Computed values

- m-HfO2, substitutional Ta impurity at the Hf site paired with a substitutional Lu impurity at the Hf site (TaHf–LuHf), q = 0: r2SCAN meta-GGA (remark: such values missed their lab check, which had only other elements) initial-state Hf 4f BE shift vs. pristine bulk (one atom, 3.1 Å from defect center) -0.11 eV
- hafnon (HfSiO4), substitutional P impurity at the Si site paired with a substitutional B impurity at the Si site (PSi–BSi), q = 0: r2SCAN meta-GGA (remark: such values missed their lab check, which had only other elements) hafnium 4f initial-state core-level shift (CLS) in binding energy with respect to the pristine crystal, for the one atom with the lower value among 2 inequivalent types 2.7 Å from the center of the defect -0.08 eV, initial-state ΔEB(Hf 4f) w.r.t. perfect crystal (one atom at r = 2.7 Å from defect center, higher-valued of 2 site types at this r) 0.18 eV, initial-state Hf 4f BE shift vs. pristine bulk (one atom, 4.0 Å from defect center) -0.22 eV, initial-state Hf 4f BE shift vs. pristine bulk (one atom, 4.1 Å from defect center) 0.18 eV